{"formula": "yttrium and gadolinium co-doped monoclinic HfO₂ (P21/c) on 6.25% and 6.25% of cation sites respectively, with 3.12% of O sites vacant for charge compensation", "case": "fully relaxed Hf₂₈Y₂Gd₂O₆₂ supercell, one special quasi-random structure", "xc": "hybrid DFT (HSE06)", "remark": "not checked against measurements", "pseudocubic short-axis length [Å]": 5.175, "pseudocubic lattice parameter b_pc, with a_pc ≤ b_pc ≤ c_pc [Å]": 5.204, "pseudocubic long-axis length [Å]": 5.331}
{"formula": "Y-doped monoclinic ZrO₂ (P21/c) with Y on 6.25% of cation sites and charge-compensating vacancies on 1.56% of O sites", "case": "+2% biaxial strain relative to the polar phase's (111) plane, lowest-energy orientation for this phase, one Zr₃₀Y₂O₆₃ SQS cell", "xc": "DFT (PBEsol)", "remark": "not checked against measurements", "pseudocubic short-axis length [Å]": 4.989, "pseudocubic lattice parameter b_pc, with a_pc ≤ b_pc ≤ c_pc [Å]": 5.141, "pseudocubic long-axis length [Å]": 5.337}
{"formula": "Tm-doped monoclinic ZrO₂ (P21/c) with Tm on 12.5% of cation sites and charge-compensating vacancies on 3.12% of O sites", "case": "fully relaxed Zr₂₈Tm₄O₆₂ supercell, one special quasi-random structure", "xc": "r2SCAN+rVV10", "remark": "not checked against measurements", "pseudocubic short-axis length [Å]": 5.198, "pseudocubic lattice parameter b_pc, with a_pc ≤ b_pc ≤ c_pc [Å]": 5.211, "pseudocubic long-axis length [Å]": 5.356}
{"formula": "tetragonal (P42/nmc) ZrO2 with uncompensated vacancies on 1.56% of the O sites", "case": "clamped to the polar phase's (001) plane at -2% biaxial strain, in its own lowest orientation, Zr32O63 cell", "xc": "DFT (PBEsol)", "remark": "not checked against measurements", "pseudocubic short-axis length [Å]": 4.950, "pseudocubic lattice parameter b_pc, with a_pc ≤ b_pc ≤ c_pc [Å]": 5.104, "pseudocubic long-axis length [Å]": 5.150}
{"formula": "antipolar Pbca phase of HfO₂ with Sr substituted on 3.12% of the cation sites and 1.56% of the O sites vacant for charge compensation", "case": "+1% biaxial strain relative to the polar phase's (111) plane, lowest-energy orientation for this phase, one Hf₃₁SrO₆₃ SQS cell", "xc": "DFT (LDA)", "remark": "not checked against measurements", "pseudocubic short-axis length [Å]": 4.991, "pseudocubic lattice parameter b_pc, with a_pc ≤ b_pc ≤ c_pc [Å]": 5.044, "pseudocubic long-axis length [Å]": 5.214}
{"formula": "P42/nmc tetragonal Hf₀.₅Zr₀.₅O₂, Ca on 3.12% of cation sites, compensating O vacancies on 1.56% of O sites", "case": "fully relaxed Zr₁₆Hf₁₅CaO₆₃ supercell, one special quasi-random structure", "xc": "DFT (LDA)", "remark": "not checked against measurements", "pseudocubic short-axis length [Å]": 5.026, "pseudocubic lattice parameter b_pc, with a_pc ≤ b_pc ≤ c_pc [Å]": 5.027, "pseudocubic long-axis length [Å]": 5.098}
{"formula": "Ge-doped non-polar orthorhombic Hf₀.₅Zr₀.₅O₂ (Pbcn), Ge on 3.12% of cation sites, 1.56% of O sites vacant and uncompensated", "case": "fully relaxed Zr₁₆Hf₁₅GeO₆₃ supercell, one special quasi-random structure", "xc": "DFT (r2SCAN)", "remark": "not checked against measurements", "pseudocubic short-axis length [Å]": 4.952, "pseudocubic lattice parameter b_pc, with a_pc ≤ b_pc ≤ c_pc [Å]": 5.231, "pseudocubic long-axis length [Å]": 5.717}
{"formula": "oxygen-deficient m-Hf₀.₇₅Zr₀.₂₅O₂, S.G. P21/c, 3.12% of the oxygen sublattice vacant without charge compensation", "case": "fully relaxed Hf₂₄Zr₈O₆₂ supercell, one special quasi-random structure", "xc": "DFT (LDA)", "remark": "not checked against measurements", "pseudocubic short-axis length [Å]": 5.048, "pseudocubic lattice parameter b_pc, with a_pc ≤ b_pc ≤ c_pc [Å]": 5.156, "pseudocubic long-axis length [Å]": 5.198}
{"formula": "polar orthorhombic (Pca21) Hf0.5Zr0.5O2 with Al on 6.25% of the cation sites and compensating vacancies on 1.56% of the O sites", "case": "clamped to the polar phase's (111) plane at -2% biaxial strain, in its own lowest orientation, one quasi-random Hf15Zr15Al2O63 cell", "xc": "DFT (r2SCAN)", "remark": "not checked against measurements; the best-oriented polar phase is strongly distorted", "pseudocubic short-axis length [Å]": 5.035, "pseudocubic lattice parameter b_pc, with a_pc ≤ b_pc ≤ c_pc [Å]": 5.058, "pseudocubic long-axis length [Å]": 5.241}
{"formula": "t-HfO₂ (space group P42/nmc) co-doped with 3.12% Gd and 3.12% Sc on cation sites plus 1.56% compensating V_O per O site", "case": "fully relaxed Hf₃₀GdScO₆₃ supercell, one special quasi-random structure", "xc": "DFT (LDA)", "remark": "not checked against measurements; the tetragonal cell is distorted, and is tetragonal only on average", "pseudocubic short-axis length [Å]": 5.015, "pseudocubic lattice parameter b_pc, with a_pc ≤ b_pc ≤ c_pc [Å]": 5.042, "pseudocubic long-axis length [Å]": 5.103}
{"formula": "oxygen-deficient tetragonal Hf₀.₂₅Zr₀.₇₅O₂ (P42/nmc), 6.25% of O sites vacant with no charge compensation", "case": "fully relaxed Zr₂₄Hf₈O₆₀ supercell, one special quasi-random structure", "xc": "DFT (PBEsol)", "remark": "not checked against measurements", "pseudocubic short-axis length [Å]": 5.050, "pseudocubic lattice parameter b_pc, with a_pc ≤ b_pc ≤ c_pc [Å]": 5.061, "pseudocubic long-axis length [Å]": 5.148}
{"formula": "non-polar orthorhombic HfO₂ (space group Pbcn) doped with 6.25 cat.% Y and charge-balanced by oxygen vacancies on 1.56% of oxygen sites", "case": "fully relaxed Hf₃₀Y₂O₆₃ supercell, one special quasi-random structure", "xc": "r2SCAN+rVV10", "pseudocubic short-axis length [Å]": 4.957, "pseudocubic lattice parameter b_pc, with a_pc ≤ b_pc ≤ c_pc [Å]": 5.201, "pseudocubic long-axis length [Å]": 5.650}
{"formula": "La-doped monoclinic HfO₂ (P21/c) with La on 6.25% of cation sites and charge-compensating vacancies on 1.56% of O sites", "case": "-3% biaxial strain relative to the polar phase's (111) plane, lowest-energy orientation for this phase, one Hf₃₀La₂O₆₃ SQS cell", "xc": "DFT (LDA)", "remark": "not checked against measurements", "pseudocubic short-axis length [Å]": 5.041, "pseudocubic lattice parameter b_pc, with a_pc ≤ b_pc ≤ c_pc [Å]": 5.073, "pseudocubic long-axis length [Å]": 5.215}
{"formula": "Be-doped monoclinic ZrO₂ (P21/c) with Be on 6.25% of cation sites and charge-compensating vacancies on 3.12% of O sites", "case": "fully relaxed Zr₃₀Be₂O₆₂ supercell, one special quasi-random structure", "xc": "DFT (PBEsol)", "remark": "not checked against measurements", "pseudocubic short-axis length [Å]": 5.141, "pseudocubic lattice parameter b_pc, with a_pc ≤ b_pc ≤ c_pc [Å]": 5.170, "pseudocubic long-axis length [Å]": 5.321}
{"formula": "P42/nmc tetragonal ZrO₂, Ag on 6.25% of cation sites, compensating O vacancies on 4.69% of O sites", "case": "fully relaxed Zr₃₀Ag₂O₆₁ supercell, one special quasi-random structure", "xc": "r2SCAN+rVV10", "remark": "not checked against measurements", "pseudocubic short-axis length [Å]": 5.099, "pseudocubic lattice parameter b_pc, with a_pc ≤ b_pc ≤ c_pc [Å]": 5.107, "pseudocubic long-axis length [Å]": 5.168}
{"formula": "P42/nmc tetragonal Hf₀.₅Zr₀.₅O₂, In on 12.5% of cation sites, compensating O vacancies on 3.12% of O sites", "case": "fully relaxed Hf₁₄Zr₁₄In₄O₆₂ supercell, one special quasi-random structure", "xc": "DFT (PBEsol)", "remark": "not checked against measurements", "pseudocubic short-axis length [Å]": 5.069, "pseudocubic lattice parameter b_pc, with a_pc ≤ b_pc ≤ c_pc [Å]": 5.080, "pseudocubic long-axis length [Å]": 5.162}
{"formula": "Al/Ta-codoped Hf₀.₅Zr₀.₅O₂ in the antipolar Pbca phase, 3.12 cation% Al and 3.12 cation% Ta", "case": "fully relaxed Hf₁₅Zr₁₅AlTaO₆₄ supercell, one special quasi-random structure", "xc": "r2SCAN+rVV10", "remark": "not checked against measurements", "pseudocubic short-axis length [Å]": 4.999, "pseudocubic lattice parameter b_pc, with a_pc ≤ b_pc ≤ c_pc [Å]": 5.052, "pseudocubic long-axis length [Å]": 5.219}
{"formula": "polar orthorhombic (Pca21) ZrO2 with Ti on 6.25% of the cation sites", "case": "clamped to the polar phase's (001) plane at +2% biaxial strain, in its own lowest orientation, one quasi-random Zr30Ti2O64 cell", "xc": "DFT (r2SCAN)", "remark": "not checked against measurements", "pseudocubic short-axis length [Å]": 5.006, "pseudocubic lattice parameter b_pc, with a_pc ≤ b_pc ≤ c_pc [Å]": 5.154, "pseudocubic long-axis length [Å]": 5.394}
{"formula": "Ca-doped monoclinic Hf₀.₅Zr₀.₅O₂ (P21/c) with Ca on 3.12% of cation sites and charge-compensating vacancies on 1.56% of O sites", "case": "+1% biaxial strain relative to the polar phase's (001) plane, lowest-energy orientation for this phase, one Zr₁₆Hf₁₅CaO₆₃ SQS cell", "xc": "DFT (LDA)", "remark": "not checked against measurements", "pseudocubic short-axis length [Å]": 5.051, "pseudocubic lattice parameter b_pc, with a_pc ≤ b_pc ≤ c_pc [Å]": 5.197, "pseudocubic long-axis length [Å]": 5.251}
{"formula": "tetragonal polymorph of ZrO₂ (P42/nmc) with tellurium replacing 12.5% of the host cations", "case": "fully relaxed Zr₂₈Te₄O₆₄ supercell, one special quasi-random structure", "xc": "r2SCAN+rVV10", "remark": "not checked against measurements", "pseudocubic short-axis length [Å]": 5.129, "pseudocubic lattice parameter b_pc, with a_pc ≤ b_pc ≤ c_pc [Å]": 5.139, "pseudocubic long-axis length [Å]": 5.258}
{"formula": "P21/c-HfO₂", "case": "film constrained in plane to the (101) net of the polar phase, biaxially strained by +3%, in its own energetically favored orientation", "xc": "DFT (r2SCAN)", "remark": "not checked against measurements", "pseudocubic short-axis length [Å]": 4.997, "pseudocubic lattice parameter b_pc, with a_pc ≤ b_pc ≤ c_pc [Å]": 5.143, "pseudocubic long-axis length [Å]": 5.181}
{"formula": "tetragonal polymorph of Hf₀.₅Zr₀.₅O₂ (P42/nmc) with germanium replacing 9.38% of the host cations", "case": "fully relaxed Zr₁₅Hf₁₄Ge₃O₆₄ supercell, one special quasi-random structure", "xc": "DFT (LDA)", "remark": "not checked against measurements", "pseudocubic short-axis length [Å]": 4.997, "pseudocubic lattice parameter b_pc, with a_pc ≤ b_pc ≤ c_pc [Å]": 5.046, "pseudocubic long-axis length [Å]": 5.057}
{"formula": "t-HfO₂ (space group P42/nmc) co-doped with 6.25% Al and 3.12% Ti on cation sites plus 1.56% compensating V_O per O site", "case": "fully relaxed Hf₂₉Al₂TiO₆₃ supercell, one special quasi-random structure", "xc": "DFT (r2SCAN)", "remark": "not checked against measurements; the tetragonal cell is distorted, and is tetragonal only on average", "pseudocubic short-axis length [Å]": 5.046, "pseudocubic lattice parameter b_pc, with a_pc ≤ b_pc ≤ c_pc [Å]": 5.055, "pseudocubic long-axis length [Å]": 5.194}
{"formula": "(Y, Sc)-codoped Hf₀.₅Zr₀.₅O₂ in the antipolar Pbca structure (3.12% and 3.12% cation substitution, respectively, with compensating vacancies at 1.56% of O sites)", "case": "fully relaxed Hf₁₅Zr₁₅YScO₆₃ supercell, one special quasi-random structure", "xc": "DFT (LDA)", "remark": "not checked against measurements", "pseudocubic short-axis length [Å]": 4.979, "pseudocubic lattice parameter b_pc, with a_pc ≤ b_pc ≤ c_pc [Å]": 5.036, "pseudocubic long-axis length [Å]": 5.195}
{"formula": "P42/nmc tetragonal Hf₀.₅Zr₀.₅O₂, Gd on 6.25% of cation sites, compensating O vacancies on 1.56% of O sites", "case": "-2% biaxial strain relative to the polar phase's (111) plane, lowest-energy orientation for this phase, one Hf₁₅Zr₁₅Gd₂O₆₃ SQS cell", "xc": "DFT (LDA)", "remark": "not checked against measurements; the tetragonal cell is distorted, and is tetragonal only on average", "pseudocubic short-axis length [Å]": 5.039, "pseudocubic lattice parameter b_pc, with a_pc ≤ b_pc ≤ c_pc [Å]": 5.064, "pseudocubic long-axis length [Å]": 5.128}
{"formula": "Ce-doped monoclinic HfO₂ (P21/c) with 6.25% of cation sites substituted", "case": "-1% biaxial strain relative to the polar phase's (111) plane, lowest-energy orientation for this phase, one Hf₃₀Ce₂O₆₄ SQS cell", "xc": "DFT (PBEsol)", "remark": "not checked against measurements; the monoclinic phase is strongly distorted", "pseudocubic short-axis length [Å]": 5.053, "pseudocubic lattice parameter b_pc, with a_pc ≤ b_pc ≤ c_pc [Å]": 5.173, "pseudocubic long-axis length [Å]": 5.376}
{"formula": "Tm-doped monoclinic ZrO₂ (P21/c) with Tm on 18.8% of cation sites and charge-compensating vacancies on 4.69% of O sites", "case": "fully relaxed Zr₂₆Tm₆O₆₁ supercell, one special quasi-random structure", "xc": "DFT (LDA)", "remark": "not checked against measurements; the monoclinic phase is strongly distorted", "pseudocubic short-axis length [Å]": 5.145, "pseudocubic lattice parameter b_pc, with a_pc ≤ b_pc ≤ c_pc [Å]": 5.147, "pseudocubic long-axis length [Å]": 5.270}
{"formula": "lanthanum and aluminum co-doped monoclinic HfO₂ (P21/c) on 6.25% and 6.25% of cation sites respectively, with 3.12% of O sites vacant for charge compensation", "case": "fully relaxed Hf₂₈La₂Al₂O₆₂ supercell, one special quasi-random structure", "xc": "r2SCAN+rVV10", "remark": "not checked against measurements", "pseudocubic short-axis length [Å]": 5.094, "pseudocubic lattice parameter b_pc, with a_pc ≤ b_pc ≤ c_pc [Å]": 5.180, "pseudocubic long-axis length [Å]": 5.272}
{"formula": "Ba-doped monoclinic Hf₀.₅Zr₀.₅O₂ (P21/c) with Ba on 3.12% of cation sites and charge-compensating vacancies on 1.56% of O sites", "case": "+2% biaxial strain relative to the polar phase's (001) plane, lowest-energy orientation for this phase, one Zr₁₆Hf₁₅BaO₆₃ SQS cell", "xc": "DFT (PBEsol)", "remark": "not checked against measurements", "pseudocubic short-axis length [Å]": 5.138, "pseudocubic lattice parameter b_pc, with a_pc ≤ b_pc ≤ c_pc [Å]": 5.145, "pseudocubic long-axis length [Å]": 5.368}
{"formula": "Al-doped monoclinic HfO₂ (P21/c) with Al on 6.25% of cation sites and charge-compensating vacancies on 1.56% of O sites", "case": "-2% biaxial strain relative to the polar phase's (001) plane, lowest-energy orientation for this phase, one Hf₃₀Al₂O₆₃ SQS cell", "xc": "DFT (LDA)", "remark": "not checked against measurements", "pseudocubic short-axis length [Å]": 4.859, "pseudocubic lattice parameter b_pc, with a_pc ≤ b_pc ≤ c_pc [Å]": 5.063, "pseudocubic long-axis length [Å]": 5.280}
{"formula": "tetragonal (P42/nmc) HfO2 with Si on 6.25% of the cation sites, with the dopants filling adjacent cation planes in turn, normal to the polar phase's b axis", "case": "stress-free, Hf30Si2O64 cell", "xc": "DFT (r2SCAN)", "remark": "not checked against measurements; the tetragonal cell is distorted, and is tetragonal only on average; the atoms moved further after the cell was relaxed, which leaves some stress", "pseudocubic short-axis length [Å]": 5.037, "pseudocubic lattice parameter b_pc, with a_pc ≤ b_pc ≤ c_pc [Å]": 5.046, "pseudocubic long-axis length [Å]": 5.174}
{"formula": "tetragonal (P42/nmc) HfO2 with La on 12.5% of the cation sites and compensating vacancies on 3.12% of the O sites, with the dopants clustered on neighbouring sites", "case": "fully relaxed Hf₂₈La₄O₆₂ supercell", "xc": "hybrid DFT (HSE06)", "remark": "not checked against measurements; the tetragonal cell is distorted, and is tetragonal only on average", "pseudocubic short-axis length [Å]": 5.144, "pseudocubic lattice parameter b_pc, with a_pc ≤ b_pc ≤ c_pc [Å]": 5.166, "pseudocubic long-axis length [Å]": 5.227}